Simulation summary

We ran r²SCAN on Ag₂NaKC₄N₄ in P2/m, No. 10 (pressurized to 8 GPa) and found that its volume is 14.3 Å³/atom.

We ran SOGGA11 on ZrCu₂P₂ in P3̄m1, No. 164 (with the lattice vectors of Cu₂ZrAs₂) (remark: without LO-TO splitting) and found that its highest zone-center phonon is 285 cm-1.

When GaSc₃O in Pm3̄m, No. 221 is calculated with HSE (remark: doubtful: it includes the strain energy of another functional's geometry), the formation energy is -1.56 eV/atom.

When thallium cobalt trichloride in P6₃/mmc, No. 194 (-1.6% (101̄0) biaxial strain) is calculated with GGA-PBEsol, the magnetic moment is 0.60 μB/atom.